Computed values

According to r²SCAN+rVV10, the etch step (*Ge)(*Si)SiH2 → the surface without it + SiH2(g) (SiH2 leaving; once the site has reacted with 1 H2) on (2×1)-reconstructed Si₀.₅Ge₀.₅(100) surface with each dimer atom terminated by one hydrogen atom (at the Si that starts bonded to H at 1.49, H at 1.49, Si at 2.35 and Ge at 2.39 Å, whose 2.39 Å bond breaks, whose 2.35 Å bond breaks, 1.22 nm² cell) (remark: one random arrangement of the alloy) has a change in the cell's outward dipole (after the step, with any gaseous product gone, from the surface before the step) of -0.05 e Å.